Simulation summary

| compound | space group | theory | remark | energy of mixing from LaAgZnGa2 and LaAgHgGa2 in the I-4m2 structure [meV/atom] |
|---|---|---|---|---|
| La₂Ag₂ZnHgGa₄ | C222 | DFT-LDA | doubtful: it includes the strain energy of another functional's geometry | -3.164 |